formula; system; theory; result
clean (111) surface of rhodium; "surface Rh atom (bonded to 9 Rh, and to N of the adsorbate; 0.1 Å above the adsorbate-free surface's top heavy atom; one of 2 alike) beside intact adsorbed N2H4, coverage 1.01 × 10¹⁴ cm⁻²"; r2SCAN on r2SCAN+rVV10 geometries; "net Bader charge of the rhodium atom in the ground state 0.08 e; Q_Bader of Rh (final state, incl. core-hole charge) -0.04 e"
Rh adatom on a free-standing 1H-MoS2 monolayer with a single top-side S vacancy, biaxially stretched by 4%; landing site when arriving from above; r2SCAN+rVV10; "Rh Bader charge -0.17 e; local magnetic moment on the Rh atom from Hirshfeld partitioning 0.68 μ_B; net magnetic moment (spin) 1 μ_B; d_min(Rh–Mo) 2.50 Å"